otherwise unpassivated GaN(112̄0) surface, reaction NH3(g) + C2H5* → NH2* + C2H6(g) (exchange with a surface group; the molecule's H atom bonds to the surface group's C atom, and the rest of the molecule stays on the surface) at a surface Ga atom, co-adsorbed H on an adjacent N, slab supercell with 1.14 nm² surface area per side by transition-state theory on r2SCAN+rVV10 (remark: not checked against measurements; the barrier may be largely the molecule's release from another site; the products lie above the transition state) -> log10 of the gas-surface reaction rate in s⁻¹ per free site at a reactant gas pressure of 1 Torr and 700 °C 2.2, log10 of the gas-surface reaction rate in s⁻¹ per free site at a reactant gas pressure of 1 Torr and 900 °C 2.3, log10 of the gas-surface reaction rate in s⁻¹ per free site at a reactant gas pressure of 1 Torr and 1100 °C 2.4
an extra S atom in amorphous Ti35Si22N43, in one cell, at the most stable site, with nearby atoms Ti 2.42, Ti 2.45, Ti 2.49, Ti 2.59 Å away, without zero-point energy by r²SCAN (remark: not checked against measurements; a site's energy may be too low, if the glass itself settled; a most stable site has a host atom moved to another place, and a lower one may have been missed; a learned potential made the glass) -> E_sol (most stable site, per atom, vs. triplet S₂ gas) -1.42 eV
AlCV₂ (space group P6₃/mmc), B bound to the V vacancy, vacancy creation plus B insertion beside 3 C, B₂H₆ dissociating to supply B and give off H₂, removed V at the pure element's chemical potential by r²SCAN (remark: not checked against measurements) -> solution energy without ZPE correction 3.88 eV, ZPE-corrected solution energy 3.54 eV
amorphous HfO2 on monolayer WSe2, O atom (bonded to 4 Hf at 2.11 to 2.27 Å; 2.6 Å from the defect's centre; 5.0 Å into the amorphous HfO2 from the interface) at an O vacancy (charge 0; 6.4 Å into the amorphous HfO2 from the interface) in a stack by r2SCAN ΔSCF on HSE06+D3(BJ) geometries (remark: atoms' shifts narrowly missed their lab check; one small model of the interface) -> ΔBE(O 1s) vs. the interior mean of defect-free amorphous HfO₂ 0.24 eV
ordered Hf₀.₅Zr₀.₅O₂ (space group Pc), W_Hf defect, polar orthorhombic phase, Hf and Zr in alternate (001) planes, charge -2, spin 1, about C1 symmetry, nucleus: Zr with 7 O at 2.06 to 2.33 Å and 1 W at 2.87 Å, 2.87 Å from the atom with the most spin by HSE (remark: not checked against measurements; this charge is never the stable one) -> ⁹¹Zr quadrupole coupling constant CQ 28.0 MHz, ηQ 0.36
a-InGaZnO (In:Ga:Zn = 1:1:2), Zn atom (bonded to 4 O; 4.00 Å from the defect) at an O vacancy holding two H (charge 0; as two H on metals; the missing O was bonded to 1 Ga and 2 Zn; nearest metals Ga at 1.9 Å, Zn at 1.9 Å, Zn at 2.1 Å, Zn at 3.1 Å and Ga at 3.3 Å) by HSE06 on r2SCAN geometries (remark: such values missed their lab check; a learned potential made the glass) -> ⁶⁷Zn quadrupolar coupling constant C_Q 37.9 MHz
gaseous Co(NH2)(cod), name: amido(1,5-cyclooctadiene)cobalt by ωB97M-V//ωB97X-D3(BJ) -> energy of the optimised cation relative to the vertically ionised molecule -0.74 eV
O(Hf)3 dangling-bond defect near the a-HfO₂/ML-WS₂ interface, 1.8 Å into the amorphous HfO2 from interface 1, total charge 0, reaction: O-H → bare O + H on a nearby anion by r2SCAN+rVV10 + harmonic transition-state theory (remark: one path at one site in one model; only H's modes are counted; no tunnelling; not checked against measurements) -> KIE (kH/kD) of the forward reaction at 125 °C 3.7, KIE (kH/kD) of the forward reaction at 400 °C 2.4, deuterium kinetic isotope effect (kH/kD) for the backward reaction at 125 °C 3.2, deuterium kinetic isotope effect (kH/kD) for the backward reaction at 400 °C 2.1
alpha-quartz SiO2 (space group P3221), S on O's site next to interstitial H, net spin 1 μB at charge 0 and 0 μB at charge -1, in a metastable form at charge 0 by HISS (remark: one charge is never the lowest (negative U); one vibration describes it poorly; such values missed their lab check) -> Huang–Rhys factor S for relaxation in charge state 0 from the geometry of charge state -1 55, ħΩ (charge 0, 0/-1 configuration coordinate) 22 meV, Huang–Rhys factor S for relaxation in charge state -1 from the geometry of charge state 0 50, ħΩ (charge -1, 0/-1 configuration coordinate) 21 meV, luminescence band width at 0 K for capture of an electron by the defect with charge 0 0.53 eV, 0 K emission peak width (FWHM) for capture of a VBM hole by the -1 charge state 0.55 eV
A-type La₂O₃, Fe_La defect, charge +2, spin 7/2, about Cs symmetry, nucleus: O with 1 Fe at 1.91 Å and 3 La at 2.61 to 2.85 Å, 1.91 Å from the atom with the most spin by PBEsol on HSE06 geometries (remark: not a gapped ground state in this method) -> a_iso(¹⁷O) -9.14 MHz, uniaxial hyperfine constant b of the oxygen-17 nucleus (A∥ = a + 2b) 3.01 MHz, ¹⁷O quadrupolar coupling constant CQ 0.92 MHz, net spin within the atom's Voronoi cell 0.578 electrons
a-InGaZnO (In:Ga:Zn = 2:1:3), O atom (bonded to 2 In and 2 Zn; 3.59 Å from the defect) at interstitial H (charge +1; as a hydroxyl; nearest metals Zn at 2.4 Å, Ga at 2.4 Å, In at 2.4 Å, Zn at 2.6 Å and In at 2.7 Å) by LAK on r2SCAN geometries (remark: such values missed their lab check; a learned potential made the glass; includes a lasting rearrangement of the glass) -> ¹⁷O quadrupolar coupling constant C_Q 5.82 MHz
wurtzite AlN (space group P63mc), Ga on Al's site next to a vacancy of N, charge -2, spin 1/2, about Cs symmetry, nucleus: Ga with 3 N at 2.03 to 2.06 Å, part of the defect, 2.75 Å from the atom with the most spin by r2SCAN on HSE06 geometries (remark: the isotropic part lacks core polarization; in a test radical the isotropic part was over 25% off the all-electron value) -> A_iso(⁶⁹Ga) -38.7 MHz, dipolar hyperfine coupling T(⁶⁹Ga) (A∥ = A_iso + 2T) -14.5 MHz
single S atom on free-standing 1L h-BN with a four-atom vacancy of one B plus its three first neighbours by transition-state theory on HSE06-D3(BJ) on r2SCAN+rVV10 geometries (remark: not checked against measurements; bonds of the sheet break open; only between two bound sites, not for getting free; leaving the opening costs more; rough, by a factor of ten or more; no tunnelling) -> log₁₀ of the rate in s⁻¹ of crossing the membrane's permeation barrier from the landing site (T = 25 °C) 6.6, log₁₀ of the rate in s⁻¹ of crossing the membrane's permeation barrier from the landing site (T = 400 °C) 10.0
tetragonal P42/nmc Hf₀.₅Zr₀.₅O₂ co-doped with La on 12.5% of cation sites and F on 6.25% of anion sites, σ = 0, single SQS configuration, Hf₁₄Zr₁₄La₄O₆₀F₄ by r²SCAN (remark: not checked against measurements; the tetragonal cell is distorted, and is tetragonal only on average) -> mean electronic dielectric constant 4.67
aluminum silicate model compound Si(OH)₃-OAl(OH)₂(H₂O) undergoing Si–O rupture through acidic hydrolysis with H₃O⁺ in aqueous medium, 3 additional explicit water molecules, 1 M etchant, associative mechanism by B3LYP-D4/C-PCM (remark: this method missed its lab check; the metal has fewer neighbors than in many solids, so may react far more easily than its film; the metal may hold too few waters; forms with a further bridge, which can be much lower, were left out) -> ΔG at 25 °C from the lower to the upper of the two points defining the ωB97M-V barrier 65.9 kJ/mol
zinc-blende AlAs, Caᵢ defect, in the lowest-energy configuration along its migration path by GGA-PBEsol (remark: not checked against measurements) -> isotropic elastic dipole in charge state +2 with the Fermi level at the VBM (positive for lattice expansion) 9.9 eV